Simulation summary

- gas-phase reaction SnH2Me2 → SnHMe2 + H: PBE0-D3(BJ) length of the Sn-H bond to the dissociating ligand before dissociation 1.717 Å, total Wiberg-Mayer bond order to the leaving ligand 0.93, relaxed force constant of the breaking bond 212 N/m, net Bader charge on the leaving group in the reactant -0.37 e, electronic bond dissociation energy without fragment relaxation 323 kJ/mol